transition-state theory on rev-vdW-DF2//r2SCAN+rVV10 predicts that tricarbonyl(trimethylenemethane)ruthenium adsorbed on a full inhibitor layer of pentanenitrile (bound by BuCN → C5H8N* + ½ H2; 2.8 per nm²), less one molecule per cell, on bare TiN(100) (1.78 nm² cell) (remark: not checked against measurements; with estimated vibrations) has a Arrhenius activation energy of molecular desorption (250 °C) of 0.92 eV, a log10 of the rate constant of molecular desorption in s⁻¹ (150 °C) of 8.7, a log10 of the rate constant of molecular desorption in s⁻¹ (250 °C) of 10.8 and a log10 of the rate constant of molecular desorption in s⁻¹ (350 °C) of 12.2.
rev-vdW-DF2//r2SCAN+rVV10 gives tetrakis(dimethylamido)hafnium adsorbed on a full inhibitor layer of aniline (bound by aniline → C6H6N* + H*; 1.4 per nm²) on dried non-crystalline SiO2 featuring exposed, strained Si sites and free OH groups at an areal density of 1.4 nm⁻² (1.45 nm² cell) (remark: not checked against measurements; one patch of a glass that a learned potential made; the slab has a lower form) a molecular adsorption energy (negative if bound) of -1.62 eV.
transition-state theory on rev-vdW-DF2//r2SCAN+rVV10 gives the reaction Hf(NMe2)4 → HfC8H24N4(H)* (in which the surface's O-H bond parts, with what it took from the surface in brackets; Hf(NMe2)4 = tetrakis(dimethylamido)hafnium) at a full inhibitor layer of butyltrihydroxysilane (bound by Si(nBu)(OH)3 + OH* → SiC4H11O3* + H2O; 4.2 per nm²), less one molecule per cell, on a-HfO2 with a surface OH coverage of 6.7 per nm² (1.19 nm² cell, gas at 10 Pa) (remark: not checked against measurements; from a constrained structure, not a true saddle; one patch of a glass that a learned potential made; the product can fall back, so it assumes a further step that takes 1 s; the reference layer relaxed to a lower form; with estimated vibrations) a log10 of the net rate per site in s⁻¹, ignoring competing reactions (150 °C) of -6.6, a log10 of the net rate per site in s⁻¹, ignoring competing reactions (250 °C) of -9.3 and a log10 of the net rate per site in s⁻¹, ignoring competing reactions (350 °C) of -11.2.
RPBE//r2SCAN+rVV10 gives the reaction C4H4N* + H2 → pyrrole + H* at a full inhibitor layer of pyrrole (bound by pyrrole → C4H4N* + ½ H2; 4.7 per nm²) on clean W(110) (1.48 nm² cell) (remark: r2SCAN+rVV10 missed its lab check on layers' densities and losses) a reaction energy (from the separated reactants to the adsorbed products) of -0.34 eV, a reaction energy (from the separated reactants to the separated products) of -1.14 eV and a desorption energy of the gaseous product of -0.80 eV.